First-principles data

[HSE06] ordered Ga1.75Al0.25O3 in P-1: density = 5.67 g/cc, ΔE vs. competing phases = 2 meV atom⁻¹
[r²SCAN] C3 N1 Ti4 in Pm-3m: density = 5.04 g/cc, ΔE vs. competing phases = -2 meV atom⁻¹, atomisation energy per atom = 7.05 eV/atom, DOS at the Fermi level = 0.21 per eV per atom
[r²SCAN+U] Ba2 O4 V1 in I4/mmm: density = 6.09 g/cc, ΔE vs. competing phases = 21 meV atom⁻¹
[r²SCAN] Hf1 I1 Se1 in P42/mmc: density = 7.63 g/cc, ΔE vs. competing phases = 28 meV atom⁻¹, atomisation energy per atom = 4.62 eV/atom, DOS at the Fermi level = 0.41 per eV per atom
[HSE06] Gd15YCu16O48 in R3: density = 8.12 g/cc, ΔE vs. competing phases = 125 meV atom⁻¹
[r²SCAN+rVV10] wurtz-kesterite Li2ZnSnSe4: density = 4.37 g/cc, ΔE vs. competing phases = -15 meV atom⁻¹, atomisation energy per atom = 3.33 eV/atom [experiment: density = 4.362 g/cm³ (monoclinic, calculated from X-ray cell)]
[r²SCAN] Ge1 O5 Sc2 in C2/c: density = 3.97 g/cc, ΔE vs. competing phases = -7 meV atom⁻¹, atomisation energy per atom = 6.39 eV/atom
[r²SCAN] Bi1 N9 in P-1: density = 3.93 g/cc, ΔE vs. competing phases = 601 meV atom⁻¹, atomisation energy per atom = 3.95 eV/atom
[r²SCAN] half-Heusler HfCoBi in F-43m: density = 12.74 g/cc, ΔE vs. competing phases = -47 meV atom⁻¹, atomisation energy per atom = 4.78 eV/atom
[r²SCAN] Hf1 Ir2 Ni1 in P4/mmm: density = 17.75 g/cc, ΔE vs. competing phases = 13 meV atom⁻¹, atomisation energy per atom = 7.04 eV/atom, DOS at the Fermi level = 0.64 per eV per atom
[r²SCAN+rVV10] orthorhombic InS in Pnnm: density = 5.15 g/cc, ΔE vs. competing phases = -35 meV atom⁻¹, atomisation energy per atom = 3.57 eV/atom [experiment: density = 5.18 g/cm³]
[r²SCAN] Ba3NiTa2O9 in P-3m1: density = 7.98 g/cc, ΔE vs. competing phases = -49 meV atom⁻¹, atomisation energy per atom = 6.54 eV/atom [experiment: density = 8.017 g/cm³ (1:2 ordered hexagonal perovskite, theoretical density from lattice parameters)]
[r²SCAN] Al4 Fe3 Re2 in C2/m: density = 8.95 g/cc, ΔE vs. competing phases = 129 meV atom⁻¹, atomisation energy per atom = 4.96 eV/atom, DOS at the Fermi level = 0.35 per eV per atom
[r²SCAN] B2 SmRh: density = 10.00 g/cc, ΔE vs. competing phases = 8 meV atom⁻¹, DOS at the Fermi level = 0.57 per eV per atom
[r²SCAN] Hg3 S2 Se1 in C2: density = 7.85 g/cc, ΔE vs. competing phases = 3 meV atom⁻¹, atomisation energy per atom = 1.88 eV/atom
[r²SCAN] BaZn2O3 in Cmc21: density = 5.85 g/cc, ΔE vs. competing phases = 8 meV atom⁻¹, atomisation energy per atom = 4.27 eV/atom
[r²SCAN] Ac2InTe in P4/mmm, no spin: density = 7.40 g/cc, atomisation energy per atom = 4.06 eV/atom, DOS at the Fermi level = 0.796 per eV per atom
[r²SCAN] Ca5 O1 Sn3 in I4/mcm: density = 3.76 g/cc, ΔE vs. competing phases = 85 meV atom⁻¹, atomisation energy per atom = 3.81 eV/atom, DOS at the Fermi level = 0.44 per eV per atom
[r²SCAN] Al1 Ru16 Si15 in Fm-3m: density = 8.65 g/cc, ΔE vs. competing phases = 3 meV atom⁻¹, atomisation energy per atom = 6.12 eV/atom, DOS at the Fermi level = 0.13 per eV per atom
[r²SCAN] As1 In1 Sr1 in Pnma: density = 5.22 g/cc, ΔE vs. competing phases = 13 meV atom⁻¹, atomisation energy per atom = 3.30 eV/atom, DOS at the Fermi level = 0.12 per eV per atom
[r²SCAN] Ti3PtC in Imma: density = 8.21 g/cc, ΔE vs. competing phases = -35 meV atom⁻¹, atomisation energy per atom = 6.41 eV/atom, DOS at the Fermi level = 0.33 per eV per atom
[r²SCAN] Cu2 Pt3 in R-3m: density = 16.94 g/cc, ΔE vs. competing phases = 19 meV atom⁻¹, atomisation energy per atom = 5.11 eV/atom, DOS at the Fermi level = 0.79 per eV per atom
[r²SCAN] Zr3Mn4Si4 in Immm: density = 5.87 g/cc, ΔE vs. competing phases = 33 meV atom⁻¹, atomisation energy per atom = 5.09 eV/atom, DOS at the Fermi level = 0.40 per eV per atom
[r²SCAN+rVV10] NaSbBr4 in C2/c: density = 4.04 g/cc, ΔE vs. competing phases = 19 meV atom⁻¹, atomisation energy per atom = 2.65 eV/atom